- CdHg$_2$Te$_3$ [Imm2], +1.2% biaxial strain in the (001) plane: MACE-MPA-0 (machine-learned potential) strain energy 1.196 meV atom⁻¹, ⟨σ$_∥$⟩ (tension positive) 0.434 GPa
- ordered Mg$_{0.5}$Zn$_{0.5}$SiN$_2$ [P2$_1$], +1.6% uniaxial strain along [100]: PET-OMAD-S+D3(BJ) (machine-learned potential) strain energy 2.270 meV atom⁻¹, uniaxial stress (+ tensile, − compressive) 4.393 GPa
- ordered Cd$_{0.5}$Zn$_{0.5}$Se$_{0.5}$Te$_{0.5}$ [R3m], -3.6% biaxial strain in the (10-10) plane, other dimensions held: PET-OMat-S (machine-learned potential) strain energy 26.48 meV atom⁻¹, ⟨σ$_∥$⟩ (tension positive) -4.289 GPa
- ordered InGa$_{0.5}$Al$_{0.5}$O$_3$ [Cm], +1.2% uniaxial strain along [100]: DFT (PBE) strain energy 0.433 meV atom⁻¹, uniaxial stress (+ tensile, − compressive) 1.107 GPa
- ordered ZnSn$_{0.5}$Si$_{0.5}$O$_3$ [R3], +1.12% shear strain between [0001] and [1-100]: CHGNet 0.3.0 (machine-learned potential) strain energy 0.252 meV atom⁻¹, τ 0.684 GPa
- Hg$_6$ZnSeTe$_6$ [R3m], +1% biaxial strain in the (0001) plane: DFT (PBE) strain energy 1.350 meV atom⁻¹, ⟨σ$_∥$⟩ (tension positive) 0.656 GPa
- A-type Pr2O3 [P-3m1], -1.5% uniaxial strain along [1-100]: SevenNet-l3i5 (machine-learned potential) strain energy 0.796 meV atom⁻¹, uniaxial stress (+ tensile, − compressive) -1.100 GPa
- Ge$_2$Sc$_2$Te$_5$ [P$\bar{3}$m1], -0.75% uniaxial strain along [0001]: rev-vdW-DF2 strain energy 0.265 meV atom⁻¹, uniaxial stress (+ tensile, − compressive) -0.364 GPa